First-principles data

At the rev-vdW-DF2 level, CH2CH* → CH2* + CH* on W(110) shows a dTS(C–C) of the breaking bond of 2.12 Å, an absolute value of the transition-state imaginary frequency, frozen slab of 429 cm⁻¹, a net adsorbate charge at the transition state from Bader analysis of -1.33 e and a ZPE correction to Ea,fwd of -0.07 eV. At the rev-vdW-DF2 level, the reaction cyclo[C(CCH)CCHCHCHCH]* → cyclo[C(C)CCHCHCHCH]* + CH* on Mo(110) precovered with 10.7 O per nm² (supercell area of 1.12 nm²) (remark: the layer has a lower arrangement that the search missed; the barrier may be too high, as the path starts above the reactants' lowest state; the layer rearranges into a higher form than its reference, and a lower one may exist) shows a dTS(C–C) of the breaking bond of 2.02 Å, an absolute value of the transition-state imaginary frequency, frozen slab of 244 cm⁻¹, a net adsorbate charge at the transition state from Bader analysis of -1.63 e and a ZPE correction to Ea,fwd of -0.06 eV.